First-principles data

1. LaSiC6 (P2/m): r2SCAN+D4 computed E_g 0.00 eV